We ran PET-OMat-S (machine-learned potential) on Al5CoTi3W (No. 99) and found that its softest optical mode frequency at q = 0 (negative if unstable) is 60.07 cm-1.
We ran DFT-HSE06 on Au4LaSn3 (No. 123) and found that its softest optical mode frequency at q = 0 (negative if unstable) is -41.00 cm-1.
We ran MACE-MPA-0 (machine-learned potential) on AuGaSe4Sn (No. 82) and found that its softest optical mode frequency at q = 0 (negative if unstable) is 24.74 cm-1.
We ran GFN1-xTB (tight binding) on Nb8V (No. 139) and found that its softest optical mode frequency at q = 0 (negative if unstable) is 70.16 cm-1.
We ran PBEsol0+SOC on GaAsO3 (R3m) and found that its softest optical mode frequency at q = 0 (negative if unstable) is 220.9 cm-1.
We ran PET-MAD-S 1.6 (machine-learned potential) on AuCa2CdZn4 (No. 6) and found that its softest optical mode frequency at q = 0 (negative if unstable) is 50.73 cm-1.
We ran DFT-PBEsol on AlO6Y3 (No. 146) (P = 9 GPa) and found that its softest optical mode frequency at q = 0 (negative if unstable) is 163.9 cm-1, its ⟨ε∞⟩ is 4.271, its mean long-wavelength refractive index is 2.067 and its birefringence (ne − no) is -0.067.
When ordered Hg0.375Cd0.625S0.875Se0.125 (No. 156) is calculated with PET-MAD-S 1.6 (machine-learned potential), the softest optical mode frequency at q = 0 (negative if unstable) is 14.11 cm-1.
When C3H3IN2O3 (No. 11) (P = 1.5 GPa) is calculated with MACE-MPA-0+D3(BJ) (machine-learned potential), the softest optical mode frequency at q = 0 (negative if unstable) is 42.01 cm-1.
When Ge4Pt7 (No. 44) is calculated with MACE-MPA-0 (machine-learned potential), the softest optical mode frequency at q = 0 (negative if unstable) is 25.42 cm-1.
When C9H8BrNO (No. 2) (P = 4 GPa) is calculated with rVV10, the softest optical mode frequency at q = 0 (negative if unstable) is 69.51 cm-1.
We ran PET-OMat-S (machine-learned potential) on HgIn4P4Te (No. 160) and found that its softest optical mode frequency at q = 0 (negative if unstable) is 20.20 cm-1.
When Pb3SSe2 (No. 164) (+1.5% biaxial strain in (0001), no Poisson relaxation) is calculated with PET-MAD-S 1.6 (machine-learned potential), the softest optical mode frequency at q = 0 (negative if unstable) is 26.58 cm-1.
We ran PET-OMat-S (machine-learned potential) on InScSe2 (No. 123) and found that its softest optical mode frequency at q = 0 (negative if unstable) is 46.64 cm-1.
We ran r2SCAN+D3(BJ) on B4CCl6O (No. 160) (P = 1 GPa) and found that its softest optical mode frequency at q = 0 (negative if unstable) is 38.63 cm-1.
When Pb3Ti2 (No. 43) is calculated with PET-OMat-S (machine-learned potential), the softest optical mode frequency at q = 0 (negative if unstable) is 40.43 cm-1.